CCH2OH* + O* → CCHOH* + OH* on Ru(0001)
functional: rev-vdW-DF2
remark: this method missed its lab check
activation energy E_a (reference: reactants adsorbed separately): 1.35 eV

CH3OH* + O* → CH3O* + OH* on Mo(110)
functional: r2SCAN+rVV10//rev-vdW-DF2
remark: the same calculation in rev-vdW-DF2 missed its lab check; a lower minimum lies just before the saddle
activation energy E_a (reference: reactants adsorbed separately): 0.15 eV